Computed values

We ran harmonic transition-state theory on optB88-vdW//rev-vdW-DF2 on the reaction Ti(N(CH3)2)4* → Ti(N(CH3)2)3* + N(CH3)2* on Si-terminated C54-TiSi2(111) precovered with 8.8 Cl per nm² (1.82 nm² cell) (remark: the same calculation in rev-vdW-DF2 missed its lab check on clean surfaces' barriers; the surface itself rearranges; an adsorbed state may be short-lived; only a state on top of the layer, and a chemisorbed one may have been missed; the layer rearranges into a higher form than its reference, and a lower one may exist; may include a further rebuilding of the surface; only an estimate, as no saddle converged; may be too fast, as any rise to the separated fragments isn't counted) and found that its log10 k_fwd (s⁻¹) at 200 °C is 1.2, its log10 k_fwd (s⁻¹) at 300 °C is 2.5 and its log10 k_fwd (s⁻¹) at 400 °C is 3.5.
When the reaction MoF6 → MoF5* + F* at a full inhibitor layer of aniline (bound by aniline → C6H6N* + ½ H2; 2.0 per nm²), less one molecule per cell, on pristine W(110) (10 Pa gas pressure, 1.48 nm² cell) is calculated with transition-state theory on r²SCAN+rVV10 (remark: not checked against measurements; from a constrained structure, not a true saddle; other bonds change too; with estimated vibrations), the decadic logarithm of the reverse reaction rate constant, k in s⁻¹, at 400 °C is 3.2 and the log10 of the reaction probability at 400 °C is 0.0.